Simulation summary

Ag2Sb2MnSe6 [C2], C2 order with 44% unlike pairs by EV93 -> net spin moment 0.34 μB/atom
cubic KRbU2O6 [Fm-3m, cubic], +2% [111] uniaxial strain by PBEsol -> net spin moment 0.20 μB/atom
HfMnAu6 [C2/m] by HISS -> net spin moment 0.59 μB/atom
monoclinic K3CeSb2S8 [P21/c, monoclinic] by MVS -> net spin moment 0.07 μB/atom
cubic FeNi3S4 [P-43m, cubic] by PBEsol -> net spin moment 0.06 μB/atom
WCo [Pm-3m] by WC (remark: not the ground state) -> net spin moment 0.86 μB/atom
DySH [P-6m2] by PBEsol -> net spin moment 1.66 μB/atom
Fe2InSi [P4/mmm] by PBEsol -> net spin moment 0.36 μB/atom
VCo2 [Immm] by LDA -> net spin moment 0.32 μB/atom
tetragonal EuHCl [P4/nmm, tetragonal], +1% [110] uniaxial strain by WC -> net spin moment 2.33 μB/atom
tetragonal Ta2MnCuPt12 [I4/mmm, tetragonal] by r2SCAN -> net spin moment 0.30 μB/atom
FePdNi2N [P4/mmm] by TM -> net spin moment 0.81 μB/atom
VRu5ZrN7 [R3m] by PBEsol -> net spin moment 0.04 μB/atom
trigonal Mo3Co4Sn2 [P-3m1, trigonal], +1.12% shear, axes [1-100] and [0001] by PBEsol -> net spin moment 0.64 μB/atom
TiTaFeCo [F-43m] by BLYP -> net spin moment 0.44 μB/atom
CmPt2 [Fd-3m], +1% uniaxial strain along [111] by PBEsol -> net spin moment 2.31 μB/atom
Fe3Pt2Co3 [P-4m2] by revTPSS -> net spin moment 1.81 μB/atom
ZnMoF6 [I4/mmm] by TASK -> net spin moment 0.25 μB/atom
orthorhombic CuV2O6 [Amm2, orthorhombic] by r2SCAN -> net spin moment 0.11 μB/atom
tetragonal YMn2Sn2 [I4/mmm, tetragonal] by r2SCAN (remark: not the ground state) -> net spin moment 1.57 μB/atom
monoclinic MnGeF4 [C2/c, monoclinic] by PBE0 -> net spin moment 0.83 μB/atom
CoNiCu3 [Cm], +5.4% shear strain between [001] and [010] by PBEsol -> net spin moment 0.42 μB/atom
triclinic MnTiF6 [P-1, triclinic] by BLYP -> net spin moment 0.00 μB/atom
tetragonal Mn3Pd3Pt2Ni2 [P4mm, tetragonal] by TM -> net spin moment 1.34 μB/atom